Computed values

tetragonal KRaZrSbO6 [P4/nmm] by DFT (r2SCAN) -> ρ 6.81 g/cm3, formation energy ΔEcp relative to the most competing phases -18 meV per atom, E_coh 5.43 eV per atom
orthorhombic Mg6PtO8 [Cmcm] by hybrid DFT (HSE06) -> calculated band gap 4.44 eV
Sr4Al6O12Te [I-43m] by DFT (r2SCAN) -> heat of formation -3.23 eV per atom
orthorhombic Y2ScO4 [Cmc21] by DFT (r2SCAN) -> ρ 5.30 g/cm3, formation energy ΔEcp relative to the most competing phases 100 meV per atom, DOS at EF 0.19 per eV per atom
CeY2Nb3O12 [C2/c] by DFT (r2SCAN) -> ρ 5.71 g/cm3, formation energy ΔEcp relative to the most competing phases 5 meV per atom, E_coh 7.08 eV per atom
tetragonal RaO2 [I4/mmm] by DFT (r2SCAN) -> magnetic moment 0.00 Bohr magnetons per atom
tetragonal Zr2NbGe2 [P4/mbm] by DFT (r2SCAN) -> heat of formation -0.83 eV per atom
HgSbP [P3m1], (0001) surface, another cut by r2SCAN+rVV10 -> specific surface energy 0.42 J/m2
tetragonal Sc4Zr2Cu8Be12Zn3 [I4/mmm] by DFT (r2SCAN) -> K0 121 GPa
monoclinic GeSi17C18 [Pm] by HSE06+D3 -> average volume per atom 10.1 A^3/atom
triclinic Na2Ca6Mn8H3Si15BO45 [P1] by r2SCAN+U -> G 49 GPa, Young's modulus (Y) 124 GPa
triclinic La4Si4O13 [P-1] by DFT (r2SCAN) -> G 48 GPa, Young's modulus (Y) 123 GPa
tetragonal AgCu2TaSe4 [P-42m] by DFT (r2SCAN) -> heat of formation -0.46 eV per atom
tetragonal NaBeN [I41/acd], (001) facet by DFT (r2SCAN) -> E_vac − E_VBM 1.53 eV
orthorhombic YAlGeO5 [Pbam] by DFT (r2SCAN) -> heat of formation -3.02 eV per atom
orthorhombic K3GaAs2 [Ibam] by HSE06+D3 -> heat of formation -0.56 eV per atom
tetragonal Mg29In2Te32 [P-42m], (001) facet by r2SCAN+rVV10 -> E_vac − E_VBM 4.28 eV
cubic Cs3YF6 [Ia-3] by r2SCAN+rVV10 -> heat of formation -3.56 eV per atom
rhombohedral HgCdTeS [R3m] by r2SCAN+rVV10 -> heat of formation -0.39 eV per atom
Cs3Ir2Ge2 [I4/mmm] by r2SCAN+rVV10 -> magnetic moment 0.01 Bohr magnetons per atom
orthorhombic GdTiNbO6 (gadolinium titanium niobate) [Pna21] by DFT (r2SCAN) -> K0 165 GPa
PdAl2 [Fm-3m], (211) surface by DFT (r2SCAN) -> specific surface energy 1.17 J/m2
orthorhombic Hf2N2Te [Immm] by DFT (r2SCAN) -> magnetic moment 0.00 Bohr magnetons per atom
cubic ZnGa2S4 (zinc thiogallate) [Fd-3m] by DFT (r2SCAN) -> ρ 4.24 g/cm3, formation energy ΔEcp relative to the most competing phases 118 meV per atom [lab value: ZnGa2S4 (defect chalcopyrite, I-4): density 3.8 g/cm³ (structure uncertain)]